Computed values

| formula | system | functional | remark | adiabatic IP [eV] |
|---|---|---|---|---|
| gaseous PH2Et | name: ethylphosphine | CCSD(T)//ωB97X-D3(BJ) | not checked against measurements | 8.84 |